Formula, Space group, System, Theory, Remark, Result
WC-type molybdenum mononitride, P-6m2, -, DFT (LDA), without LO-TO splitting, highest Γ-point phonon frequency 531 1/cm
HfSTe, -, "sheet, -1% biaxial strain in its plane", DFT (PBE), -, mean nearest-neighbor separation 2.658 Å; thickness excluding van der Waals radii 3.229 Å; shortest Te–X distance (X in the first shell) 2.898 Å; first-shell Te bond distance (max.) 2.898 Å